Relaxed structures from a DFT study of a Si dangling bond (backed by one Ge, one O and one Si) near the interface of HfO2/SiO2 on Si0.5Ge0.5(001) strained to Si

They can include metastable forms and reference structures, such as a clean host or a free molecule. Learned potentials proposed many of the starting structures, and made any amorphous part.

A reaction's end (Ge40H5Hf33O130SSi82, net moment 1 μB), relaxed in r2SCAN:
291
Lattice="10.8885 0 0 0 10.8885 0 1.0953 -0.3708 38.3968" pbc="T T T"
O 2.826 2.743 0.008
O 8.289 8.121 0.05
Si 9.442 9.264 0.133
Si 4.016 3.854 0.159
Si 1.947 7.041 0.236
Si 4.008 9.428 0.206
Si 1.576 1.731 0.263
Si 7.193 6.959 0.335
Si 7.465 1.799 0.42
Si 9.096 3.608 0.423
Si 0.179 8.096 1.429
Si 2.809 0.08 1.481
Si 5.625 2.74 1.534
Ge 5.574 8.217 1.508
Si 8.455 0.035 1.562
Si 3.005 5.48 1.572
Ge 0.047 2.786 1.663
Si 8.285 5.4 1.668
Si 4.227 1.371 2.891
Si 9.735 6.781 2.919
Ge 1.512 9.508 2.87
Ge 6.983 9.594 2.918
Ge 1.523 4.187 2.959
Ge 4.293 6.839 3.013
Ge 9.724 1.313 3.096
Ge 6.903 4.083 3.052
Si 5.553 0.014 4.322
Si 2.884 2.733 4.283
Si 2.893 8.216 4.343
Si 8.349 8.16 4.267
Si 8.329 2.727 4.409
Si 0.14 5.478 4.387
Ge 0.227 10.83 4.44
Ge 5.606 5.481 4.483
Ge 6.943 1.345 5.736
Ge 1.538 6.831 5.732
Ge 1.583 1.404 5.784
Ge 4.155 4.082 5.769
Si 9.694 4.092 5.771
Ge 7.038 6.874 5.804
Si 4.243 9.549 5.753
Ge 9.632 9.491 5.759
Si 2.92 0.014 7.173
Si 8.313 0.011 7.153
Ge 5.58 2.729 7.158
Si 11.028 2.726 7.17
Si 8.367 5.447 7.176
Si 2.866 5.488 7.175
Ge 11.029 8.146 7.176
Si 5.585 8.197 7.171
Si 9.659 1.354 8.532
Si 4.241 6.81 8.544
Ge 1.517 9.548 8.546
Ge 4.231 1.385 8.607
Ge 1.523 4.104 8.557
Ge 6.963 4.11 8.558
Ge 9.669 6.8 8.627
Ge 6.98 9.54 8.573
Si 10.96 -0.038 9.921
Si 8.302 2.695 9.929
Si 2.888 8.166 9.917
Ge 5.632 0.036 10.032
Si 2.915 2.807 9.995
Si 5.567 5.451 9.953
Si 8.327 8.195 10.022
Ge 11.058 5.437 10.054
Ge 1.507 1.335 11.185
Ge 4.214 9.513 11.34
Si 4.282 4.136 11.427
Ge 9.582 4.057 11.365
Ge 6.929 6.8 11.351
Ge 1.573 6.863 11.408
Si 9.656 9.546 11.424
Ge 7.002 1.416 11.473
Si 2.859 0.067 12.649
Ge 10.987 2.581 12.659
Si 2.967 5.527 12.816
Si 8.273 5.46 12.797
Ge 5.581 8.177 12.827
Si 11.019 8.174 12.791
Si 8.27 -0.056 12.876
Si 5.606 2.784 12.877
Ge 1.522 4.021 13.895
Si 4.207 1.328 14.102
Si 9.621 6.833 14.128
Ge 1.552 9.592 14.059
Ge 9.685 1.265 14.236
Ge 6.952 4.166 14.332
Ge 6.946 9.469 14.344
Ge 4.197 6.916 14.377
Si 10.878 5.202 15.2
Si 2.6 2.508 15.335
Si 5.052 10.47 15.438
Si 0.478 0.187 15.547
Si 8.7 2.992 15.498
Si 3.249 8.847 15.542
Si 5.937 5.925 15.667
H 9.352 9.273 15.658
Si 8.434 8.053 15.791
O 1.506 1.42 15.857
O 9.843 4.114 15.915
O 7.11 6.977 15.977
S 1.573 6.059 16.328
O 3.106 3.248 16.689
H 5.356 0.072 16.813
O 8.22 2.222 16.852
O 11.224 10.38 17.025
O 5.242 5.513 17.084
H 0.944 6.951 17.095
O 2.538 8.843 17.054
O 8.856 7.888 17.42
Si 1.298 9.442 17.945
O 6.57 3.604 18.241
Si 2.68 3.326 18.253
Si 7.928 2.732 18.362
O 10.189 5.872 18.42
O 1.148 3.86 18.463
Si 5.394 4.689 18.455
Si 9.828 7.446 18.6
O 11.249 8.261 18.554
O 2.807 1.844 18.88
O 9.313 3.441 18.855
O 3.906 4.192 18.899
Si 10.612 4.431 19.034
O 1.956 10.255 19.173
O 7.494 1.52 19.318
O 5.975 5.592 19.669
Si 2.158 0.795 19.91
O 9.087 7.685 20.049
O 0.687 1.392 20.289
O 6.783 10.069 20.339
Si 7.63 0.558 20.599
O 10.822 4.666 20.612
O 9.24 0.307 20.748
O 3.045 0.62 21.242
Si 6.439 5.193 21.17
Si 10.484 1.074 21.412
O 7.891 4.546 21.431
Si 9.265 7.982 21.626
Hf 6.077 8.804 21.656
O 5.34 4.155 21.801
O 6.442 6.662 21.881
O 7.182 1.201 22.005
O 3.314 5.766 22.015
O 10.408 8.98 21.972
Hf 9.773 4.467 22.198
O 4.221 8.238 22.242
O 10.08 2.423 22.292
O 7.914 8.56 22.437
O 2.898 3.156 22.534
O 9.405 6.582 22.491
O 1.615 7.717 22.487
Si 3.943 4.373 22.551
O 11.136 0.3 22.681
Si 3.075 7.196 22.716
O 5.478 10.273 22.922
Hf 3.206 1.052 23.159
O 11.346 4.825 23.51
Hf 0.762 9.249 23.479
O 2.657 9.965 23.637
Hf 7.631 6.634 23.703
Hf 6.644 0.852 23.885
O 4.969 1.965 23.932
O 1.646 1.825 24.106
O 3.893 4.607 24.209
O 6.519 5.004 24.175
Hf 10.491 1.545 24.314
O 8.909 4.861 24.323
O 8.463 1.982 24.375
O 3.398 7.212 24.393
O 5.934 7.613 24.411
Hf 1.898 3.839 24.533
Hf 4.503 9.194 24.466
O 11.521 7.835 25.004
Hf 10.48 6.043 25.082
O 10.687 10.598 25.076
O 8.781 7.459 25.151
O 6.273 10.152 25.241
Hf 5.09 5.925 25.339
O 3.769 0.352 25.406
Hf 7.555 3.606 25.369
O 11.047 3.081 25.613
O 1.428 5.489 25.826
O 6.631 1.67 25.905
Hf 4.595 2.204 26.074
O 2.77 3.017 26.257
O 5.639 4.015 26.29
Hf 2.208 7.325 26.354
O 3.766 8.782 26.371
O 6.752 6.269 26.676
O 3.809 6.03 26.858
O 8.649 9.77 26.873
O 9.84 5.997 26.96
Hf 6.867 -0.244 27.105
Hf 8.344 7.587 27.138
Hf 10.568 10.419 27.13
O 1.499 0.776 27.187
O 1.327 9.121 27.212
Hf 3.067 10.479 27.244
O 8.045 3.757 27.262
O 9.967 1.451 27.373
Hf 0.984 2.715 27.502
O 4.737 0.891 27.703
O 6.537 8.814 27.9
Hf 6.554 4.912 28.241
O 1.994 6.909 28.418
O 10.018 7.947 28.37
O 7.313 1.127 28.544
O 10.436 3.909 28.55
Hf 8.923 2.491 28.721
O 2.28 3.794 28.665
O 4.945 3.666 28.801
Hf 3.422 5.472 28.835
O 8.069 6.168 28.898
Hf 10 5.85 29.092
O 5.268 6.384 29.195
O 2.813 9.723 29.206
O 10.664 10.335 29.214
Hf 0.878 8.51 29.319
Hf 5.64 1.877 29.546
O 0.966 1.862 29.685
O 7.338 3.461 29.747
Hf 5.802 8.325 29.725
O 5.452 10.481 30.004
O 3.769 1.504 30.238
Hf 2.397 2.965 30.537
O 11.113 6.932 30.457
O 9.322 1.88 30.619
O 2.948 5.112 30.723
O 7.419 8.196 30.7
Hf 10.938 0.487 30.923
Hf 3.648 10.361 30.857
O 9.569 4.666 31.07
O 4.436 8.463 31.224
O 0.955 9.358 31.228
O 5.884 2.503 31.579
Hf 7.965 3.238 31.732
O 1.983 0.853 31.936
O 1.087 3.686 31.982
Si 10.608 4.499 32.285
Si 7.742 8.395 32.269
O 3.528 3.373 32.41
O 7.103 4.924 32.401
O 9.2 7.832 32.541
Hf 11.193 7.862 32.472
O 9.912 0.083 32.612
O 2.42 7.21 32.596
O 7.491 9.943 32.638
Si 4.861 2.598 32.849
Hf 2.541 5.181 32.788
O 7.834 1.697 32.962
O 11.262 5.806 32.96
O 3.249 9.833 33.035
O 6.527 7.584 33.084
Si 8.437 0.236 33.248
O 4.294 1.114 33.227
Si 2.782 0.47 33.322
O 4.749 5.937 33.269
Hf 4.085 7.946 33.287
O 9.784 3.573 33.377
Si 6.398 5.931 33.413
O 5.463 3.324 34.181
O 11.221 8.719 34.265
O 1.945 0.769 34.634
O 2.461 5.186 34.751
O 7.205 5.83 34.829
O 8.282 0.054 34.872
Si 9.998 3.424 35.038
O 3.443 7.603 35.149
O 11.522 2.871 35.386
O 8.799 2.505 35.577
O 9.666 4.908 35.571
O 9.279 7.459 35.571
O 3.5 2.536 35.655
Si 5.126 2.794 35.702
Si 10.777 8.132 35.69
O 6.205 1.561 35.835
Si 1.97 1.948 35.754
Si 8.513 6.047 35.778
Si 2.462 6.442 35.764
Si 7.818 1.235 35.869
O 11.845 6.974 36.059
O 10.826 9.211 36.939
O 5.455 3.79 36.956
O 1.873 1.244 37.211
O 2.877 5.862 37.229
O 7.902 5.947 37.281
O 8.142 0.77 37.373
H 5.703 9.607 37.358
H 10.669 3.657 37.49
O 3.979 7.939 38.198

A reaction's end (Ge40H5Hf33O130SSi82, net moment 1 μB), relaxed in r2SCAN:
291
Lattice="10.8885 0 0 0 10.8885 0 1.0953 -0.3708 38.3968" pbc="T T T"
O 2.856 2.733 -0.001
O 8.324 8.108 0.049
Si 9.47 9.259 0.15
Si 4.042 3.848 0.171
Si 4.045 9.423 0.235
Si 1.603 1.727 0.274
Si 1.98 7.042 0.252
Si 7.493 1.796 0.437
Si 9.126 3.603 0.442
Si 7.222 6.955 0.354
Si 0.212 8.095 1.447
Si 2.839 0.078 1.499
Ge 5.612 8.213 1.538
Si 8.486 0.03 1.576
Si 5.653 2.737 1.55
Si 3.036 5.474 1.585
Ge 0.082 2.783 1.681
Si 8.316 5.397 1.686
Si 4.261 1.367 2.914
Si 9.77 6.776 2.942
Ge 1.549 9.504 2.893
Ge 7.028 9.588 2.949
Ge 1.561 4.181 2.983
Ge 4.329 6.826 3.035
Ge 9.761 1.304 3.115
Ge 6.937 4.076 3.072
Si 5.59 0.008 4.344
Si 2.924 2.73 4.308
Si 8.396 8.155 4.3
Si 8.365 2.719 4.422
Si 0.176 5.472 4.41
Si 2.932 8.209 4.358
Ge 5.645 5.473 4.506
Ge 0.266 10.827 4.462
Ge 6.984 1.341 5.762
Ge 1.626 1.399 5.814
Ge 4.196 4.077 5.803
Si 9.728 4.081 5.794
Ge 1.58 6.828 5.757
Ge 7.079 6.866 5.835
Si 4.282 9.539 5.776
Ge 9.682 9.487 5.798
Si 2.968 0.005 7.193
Si 8.356 0.007 7.177
Ge 5.622 2.723 7.185
Si 11.06 2.717 7.191
Si 8.406 5.432 7.201
Si 2.906 5.487 7.198
Ge 11.084 8.142 7.211
Si 5.619 8.187 7.195
Ge 4.274 1.374 8.636
Si 9.697 1.351 8.567
Ge 1.557 4.102 8.574
Ge 7.005 4.099 8.6
Si 4.277 6.808 8.582
Ge 9.706 6.793 8.648
Ge 1.585 9.541 8.589
Ge 7.022 9.533 8.592
Si 11.001 -0.053 9.933
Ge 5.683 0.024 10.042
Si 8.344 2.682 9.965
Si 2.947 2.8 9.991
Si 5.596 5.438 9.98
Si 2.961 8.169 9.969
Si 8.365 8.185 10.025
Ge 11.088 5.431 10.06
Ge 1.555 1.323 11.199
Si 4.305 4.11 11.443
Ge 9.619 4.06 11.397
Ge 6.973 6.795 11.378
Ge 1.602 6.858 11.423
Ge 4.3 9.519 11.414
Si 9.684 9.534 11.434
Ge 7.046 1.385 11.514
Si 2.922 0.08 12.649
Ge 11.015 2.567 12.64
Si 8.284 5.439 12.807
Si 2.999 5.52 12.803
Si 11.055 8.193 12.796
Si 8.35 -0.085 12.903
Si 5.608 2.748 12.875
Ge 5.69 8.191 12.892
Ge 1.589 3.975 13.894
Si 9.648 6.843 14.132
Ge 1.604 9.62 14.054
Si 4.234 1.323 14.157
Ge 9.723 1.268 14.252
Ge 6.939 4.122 14.325
Ge 4.228 6.926 14.369
Ge 7.058 9.521 14.483
Si 10.801 5.078 15.066
Si 2.632 2.497 15.37
Si 0.522 0.203 15.524
Si 8.666 2.948 15.481
H 2.278 6.382 15.544
Si 3.292 8.883 15.538
Si 5.081 10.473 15.495
Si 5.826 5.784 15.663
Si 8.255 7.821 15.773
O 1.535 1.421 15.928
O 9.822 4.075 15.927
O 7.049 6.775 16.109
S 1.411 5.994 16.536
O 3.034 3.325 16.723
H 0.917 7.23 16.68
O 8.167 2.208 16.849
H 5.339 0.061 16.885
O 2.51 8.777 17.034
O 11.195 10.321 16.966
O 5.09 5.44 17.08
O 8.966 8.042 17.255
Si 1.296 9.439 17.914
O 6.455 3.559 18.218
Si 7.841 2.733 18.342
Si 2.599 3.334 18.286
O 10.146 5.909 18.303
O 1.054 3.872 18.452
Si 5.297 4.657 18.469
Si 9.818 7.494 18.529
O 11.249 8.264 18.542
O 9.201 3.505 18.828
O 2.735 1.852 18.888
O 3.809 4.199 18.965
Si 10.512 4.467 19.001
O 1.956 10.259 19.13
O 7.443 1.528 19.316
O 5.935 5.571 19.645
Si 2.108 0.782 19.91
O 9.036 7.715 19.954
O 0.622 1.344 20.272
O 6.704 10.082 20.322
Si 7.564 0.561 20.593
O 10.726 4.748 20.563
O 9.171 0.295 20.738
O 2.987 0.611 21.245
Si 6.398 5.197 21.155
Si 10.415 1.062 21.403
O 7.845 4.544 21.42
Si 9.227 7.995 21.553
Hf 6.023 8.819 21.656
O 5.302 4.16 21.79
O 6.403 6.676 21.846
O 10.401 8.961 21.891
O 7.126 1.208 21.999
O 3.28 5.77 22.003
Hf 9.729 4.475 22.185
O 4.169 8.248 22.212
O 10.044 2.434 22.255
O 9.348 6.592 22.416
O 7.89 8.581 22.378
O 2.869 3.157 22.529
Si 3.908 4.379 22.545
O 1.573 7.706 22.485
O 11.042 0.287 22.682
Si 3.038 7.199 22.706
O 5.417 10.293 22.92
Hf 3.178 1.051 23.164
O 11.314 4.828 23.486
Hf 0.711 9.242 23.455
O 2.599 9.964 23.63
Hf 7.606 6.655 23.67
Hf 6.605 0.862 23.887
O 4.936 1.981 23.934
O 1.601 1.821 24.078
O 3.859 4.622 24.198
O 6.493 5.028 24.153
Hf 10.451 1.545 24.313
O 8.881 4.878 24.286
O 8.428 1.997 24.353
O 3.372 7.225 24.381
O 5.906 7.636 24.372
Hf 1.864 3.839 24.518
Hf 4.46 9.207 24.464
O 11.485 7.838 24.992
Hf 10.452 6.045 25.075
O 8.754 7.465 25.125
O 10.653 10.603 25.074
O 6.242 10.16 25.235
Hf 5.066 5.941 25.322
O 3.738 0.354 25.386
Hf 7.523 3.622 25.352
O 11.019 3.088 25.602
O 1.403 5.493 25.806
O 6.607 1.682 25.896
Hf 4.571 2.213 26.076
O 2.741 3.017 26.237
O 5.611 4.026 26.262
Hf 2.18 7.329 26.346
O 3.741 8.786 26.365
O 6.726 6.279 26.658
O 3.784 6.038 26.842
O 9.812 6.003 26.947
O 8.621 9.777 26.863
Hf 6.835 -0.24 27.105
Hf 8.321 7.595 27.124
Hf 10.541 10.423 27.13
O 1.476 0.781 27.178
O 8.021 3.766 27.241
O 1.303 9.125 27.204
Hf 3.039 10.481 27.243
O 9.946 1.458 27.365
Hf 0.962 2.72 27.5
O 4.717 0.884 27.688
O 6.517 8.814 27.893
Hf 6.535 4.921 28.229
O 1.971 6.913 28.406
O 9.996 7.954 28.357
O 7.293 1.137 28.532
O 10.414 3.92 28.537
Hf 8.902 2.5 28.715
O 2.267 3.798 28.652
O 4.933 3.659 28.774
Hf 3.4 5.48 28.827
O 8.045 6.181 28.884
Hf 9.977 5.859 29.091
O 5.25 6.386 29.181
O 2.792 9.731 29.201
O 10.645 10.341 29.21
Hf 0.857 8.517 29.317
Hf 5.627 1.884 29.547
O 0.953 1.872 29.674
O 7.326 3.477 29.738
Hf 5.792 8.326 29.726
O 5.44 10.484 29.993
O 3.757 1.51 30.227
O 11.095 6.939 30.446
Hf 2.385 2.973 30.534
O 9.308 1.888 30.605
O 2.938 5.114 30.712
O 7.408 8.2 30.703
Hf 10.928 0.495 30.921
Hf 3.636 10.365 30.854
O 9.562 4.675 31.066
O 4.424 8.469 31.215
O 0.94 9.364 31.223
O 5.875 2.514 31.571
Hf 7.956 3.249 31.733
O 1.973 0.861 31.929
O 1.08 3.693 31.977
Si 10.601 4.506 32.284
Si 7.736 8.403 32.272
O 3.524 3.381 32.404
O 7.099 4.933 32.406
O 9.197 7.842 32.536
Hf 11.189 7.872 32.483
O 9.905 0.096 32.606
O 2.418 7.214 32.591
O 7.487 9.952 32.636
Si 4.856 2.604 32.849
Hf 2.538 5.186 32.794
O 7.826 1.704 32.952
O 11.259 5.814 32.953
O 3.237 9.839 33.023
O 6.523 7.593 33.088
O 4.288 1.116 33.207
Si 8.43 0.246 33.25
Si 2.774 0.477 33.319
O 4.748 5.945 33.27
Hf 4.079 7.952 33.294
O 9.781 3.58 33.375
Si 6.398 5.939 33.425
O 5.463 3.322 34.181
O 11.218 8.722 34.27
O 1.947 0.775 34.634
O 2.465 5.195 34.751
O 7.208 5.839 34.836
O 8.283 0.063 34.871
Si 10.003 3.429 35.043
O 3.44 7.611 35.146
O 11.528 2.874 35.383
O 3.506 2.54 35.648
O 8.802 2.509 35.572
O 9.67 4.914 35.569
O 9.281 7.465 35.572
Si 5.134 2.796 35.71
Si 10.779 8.136 35.703
O 6.213 1.562 35.834
Si 1.978 1.951 35.764
Si 8.517 6.052 35.792
Si 2.466 6.447 35.775
Si 7.826 1.239 35.882
O 11.845 6.972 36.053
O 10.845 9.211 36.949
O 5.47 3.791 36.959
O 1.891 1.247 37.218
O 2.89 5.875 37.235
O 7.916 5.949 37.295
O 8.162 0.778 37.381
H 5.746 9.602 37.389
H 10.692 3.647 37.503
O 4.022 7.931 38.208

A reaction's end (Ge40H5Hf33O130SSi82, net moment 1 μB), relaxed in r2SCAN:
291
Lattice="10.8885 0 0 0 10.8885 0 1.0953 -0.3708 38.3968" pbc="T T T"
O 2.868 2.73 0.005
O 8.336 8.104 0.056
Si 9.48 9.257 0.144
Si 4.052 3.847 0.164
Si 1.99 7.04 0.241
Si 4.059 9.42 0.224
Si 1.614 1.724 0.271
Si 7.504 1.794 0.427
Si 9.14 3.601 0.435
Si 7.232 6.952 0.35
Si 0.227 8.095 1.438
Si 2.855 0.074 1.491
Si 5.668 2.737 1.543
Ge 5.624 8.212 1.533
Si 8.496 0.03 1.57
Si 3.045 5.474 1.575
Ge 0.093 2.781 1.678
Si 8.331 5.393 1.681
Si 4.278 1.363 2.905
Si 9.788 6.773 2.931
Ge 1.566 9.499 2.884
Ge 7.04 9.586 2.943
Ge 1.576 4.181 2.974
Ge 4.339 6.823 3.025
Ge 9.774 1.3 3.108
Ge 6.954 4.071 3.066
Si 5.61 0.009 4.343
Si 2.942 2.729 4.298
Si 8.414 8.153 4.289
Si 8.383 2.715 4.422
Si 0.196 5.472 4.404
Si 2.949 8.207 4.356
Ge 5.657 5.468 4.493
Ge 0.282 10.821 4.45
Ge 7.005 1.337 5.763
Ge 1.644 1.394 5.793
Ge 4.218 4.07 5.794
Si 9.754 4.076 5.787
Ge 1.597 6.826 5.753
Ge 7.097 6.856 5.811
Si 4.305 9.534 5.772
Ge 9.702 9.483 5.789
Si 2.985 0.009 7.179
Si 8.384 0.005 7.181
Ge 5.646 2.72 7.189
Si 11.089 2.706 7.183
Si 8.421 5.43 7.185
Si 2.931 5.485 7.191
Ge 0.212 8.142 7.211
Si 5.662 8.182 7.184
Si 9.732 1.341 8.574
Ge 4.293 1.366 8.63
Ge 1.589 4.088 8.56
Ge 7.035 4.095 8.597
Si 4.321 6.798 8.561
Ge 9.71 6.791 8.634
Ge 7.058 9.526 8.596
Ge 1.598 9.556 8.576
Si 2.996 8.181 9.925
Si 11.03 -0.063 9.972
Ge 5.705 0.01 10.042
Si 8.379 2.682 9.976
Si 2.98 2.799 9.998
Si 5.636 5.441 9.984
Ge 11.095 5.416 10.031
Si 8.415 8.194 10.062
Ge 1.577 1.343 11.212
Ge 1.662 6.821 11.32
Si 4.36 4.098 11.443
Ge 9.653 4.058 11.416
Ge 7.002 6.798 11.385
Ge 4.327 9.498 11.409
Ge 7.091 1.35 11.501
Si 9.797 9.458 11.486
Si 2.959 0.089 12.638
Ge 11.066 2.592 12.684
Si 8.306 5.449 12.828
Si 3.013 5.509 12.785
Si 8.403 -0.108 12.907
Si 5.677 2.73 12.89
Ge 5.692 8.152 12.911
Si 0.412 7.952 13.065
Ge 1.568 4.057 13.939
H 1.33 6.987 13.882
Ge 1.648 9.686 14.078
Si 4.262 1.327 14.155
Si 9.621 6.792 14.235
Ge 9.732 1.291 14.255
Ge 6.972 4.138 14.35
Ge 4.176 6.923 14.375
Ge 7.05 9.523 14.466
Si 10.913 5.182 15.307
Si 2.64 2.525 15.374
Si 0.53 0.233 15.532
Si 8.718 2.981 15.525
Si 5.107 10.485 15.528
Si 3.295 8.878 15.575
Si 5.789 5.79 15.671
Si 8.204 7.827 15.804
O 1.538 1.451 15.928
O 9.893 4.054 15.992
O 6.975 6.812 16.14
S 1.646 6.005 16.43
O 3.114 3.251 16.748
H 5.399 0.104 16.899
O 8.175 2.21 16.858
O 11.192 10.325 16.953
O 5.075 5.408 17.08
O 2.554 8.845 17.076
O 8.91 8.061 17.28
H 1.072 6.767 17.366
Si 1.28 9.436 17.913
O 6.46 3.558 18.232
Si 2.595 3.337 18.284
O 10.063 5.903 18.334
Si 7.843 2.728 18.356
O 1.048 3.861 18.46
Si 5.287 4.644 18.477
Si 9.785 7.495 18.531
O 11.227 8.252 18.525
O 2.718 1.852 18.903
O 9.204 3.482 18.855
O 3.804 4.192 18.985
Si 10.509 4.467 18.995
O 1.888 10.262 19.155
O 7.43 1.514 19.314
O 5.926 5.572 19.644
Si 2.077 0.789 19.917
O 9.019 7.744 19.964
O 0.6 1.371 20.287
O 6.693 10.079 20.328
Si 7.551 0.559 20.598
O 10.73 4.75 20.562
O 9.156 0.297 20.754
Si 6.39 5.199 21.153
O 2.959 0.608 21.251
Si 10.398 1.072 21.413
O 7.838 4.551 21.424
Si 9.214 8.005 21.561
Hf 6.012 8.816 21.659
O 5.295 4.164 21.793
O 6.392 6.677 21.848
O 10.386 8.969 21.909
O 7.108 1.211 22
O 3.268 5.773 22.007
Hf 9.727 4.485 22.174
O 4.158 8.25 22.226
O 10.025 2.441 22.271
O 9.339 6.598 22.419
O 7.875 8.584 22.392
O 2.859 3.16 22.532
Si 3.899 4.381 22.545
O 1.56 7.709 22.492
O 11.031 0.295 22.689
Si 3.025 7.2 22.712
O 5.405 10.294 22.922
Hf 3.165 1.052 23.162
O 11.306 4.834 23.488
Hf 0.7 9.249 23.462
O 2.59 9.967 23.639
Hf 7.597 6.652 23.67
Hf 6.593 0.862 23.887
O 4.925 1.982 23.937
O 1.592 1.825 24.084
O 3.85 4.623 24.2
O 6.483 5.026 24.157
Hf 10.44 1.551 24.316
O 8.872 4.88 24.291
O 8.415 1.994 24.36
O 3.359 7.224 24.387
O 5.895 7.632 24.376
Hf 1.855 3.842 24.517
Hf 4.45 9.206 24.465
O 11.474 7.841 24.998
Hf 10.444 6.046 25.075
O 8.743 7.465 25.127
O 10.645 10.606 25.078
O 6.233 10.158 25.236
Hf 5.056 5.941 25.324
O 3.73 0.355 25.394
Hf 7.515 3.622 25.352
O 11.009 3.094 25.604
O 1.394 5.495 25.81
O 6.594 1.681 25.9
Hf 4.561 2.215 26.075
O 2.731 3.021 26.24
O 5.604 4.027 26.268
Hf 2.17 7.33 26.346
O 3.732 8.786 26.369
O 6.718 6.28 26.661
O 3.775 6.038 26.846
O 9.803 6.004 26.949
O 8.615 9.778 26.865
Hf 6.828 -0.239 27.102
Hf 8.313 7.596 27.123
Hf 10.534 10.424 27.13
O 1.469 0.783 27.183
O 8.014 3.765 27.243
O 1.295 9.127 27.207
Hf 3.033 10.483 27.243
O 9.939 1.459 27.365
Hf 0.955 2.723 27.496
O 4.708 0.888 27.694
O 6.511 8.815 27.893
Hf 6.526 4.92 28.229
O 1.961 6.912 28.409
O 9.989 7.954 28.359
O 7.287 1.136 28.534
O 10.407 3.92 28.539
Hf 8.894 2.501 28.713
O 2.259 3.8 28.655
O 4.924 3.661 28.78
Hf 3.392 5.482 28.826
O 8.038 6.179 28.887
Hf 9.97 5.861 29.088
O 5.242 6.387 29.184
O 2.785 9.728 29.202
O 10.637 10.341 29.213
Hf 0.85 8.518 29.316
Hf 5.62 1.883 29.543
O 0.948 1.872 29.68
O 7.318 3.475 29.74
Hf 5.788 8.325 29.725
O 5.433 10.481 29.993
O 3.752 1.507 30.233
O 11.086 6.941 30.45
Hf 2.382 2.972 30.532
O 9.301 1.887 30.607
O 2.934 5.115 30.715
O 7.405 8.199 30.703
Hf 10.922 0.496 30.92
Hf 3.629 10.362 30.852
O 9.556 4.671 31.07
O 4.421 8.466 31.217
O 0.938 9.364 31.223
O 5.872 2.51 31.572
Hf 7.951 3.247 31.729
O 1.969 0.858 31.934
O 1.078 3.692 31.978
Si 10.598 4.504 32.285
Si 7.732 8.405 32.272
O 3.522 3.38 32.406
O 7.099 4.932 32.409
O 9.193 7.845 32.541
Hf 11.185 7.869 32.477
O 9.901 0.095 32.608
O 2.414 7.213 32.592
O 7.481 9.954 32.635
Si 4.853 2.603 32.848
Hf 2.533 5.185 32.789
O 7.824 1.706 32.959
O 11.254 5.813 32.955
O 3.237 9.838 33.026
O 6.521 7.593 33.09
Si 8.427 0.246 33.248
O 4.285 1.117 33.217
Si 2.773 0.475 33.32
O 4.747 5.943 33.273
Hf 4.078 7.951 33.288
O 9.784 3.576 33.38
Si 6.397 5.939 33.424
O 5.463 3.321 34.18
O 11.222 8.718 34.268
O 1.949 0.772 34.639
O 2.461 5.192 34.75
O 7.209 5.839 34.838
O 8.282 0.06 34.871
Si 10.006 3.426 35.043
O 3.44 7.611 35.146
O 11.53 2.872 35.39
O 8.807 2.506 35.579
O 9.671 4.91 35.573
O 9.284 7.463 35.577
O 3.509 2.541 35.656
Si 5.136 2.795 35.706
Si 10.783 8.133 35.699
O 6.215 1.562 35.839
Si 1.981 1.95 35.764
Si 8.519 6.05 35.789
Si 2.467 6.445 35.769
Si 7.828 1.237 35.879
O 11.848 6.971 36.061
O 10.847 9.211 36.946
O 5.476 3.791 36.956
O 1.898 1.245 37.221
O 2.898 5.871 37.23
O 7.92 5.948 37.296
O 8.165 0.771 37.378
H 5.761 9.597 37.378
H 10.713 3.65 37.5
O 4.037 7.927 38.203
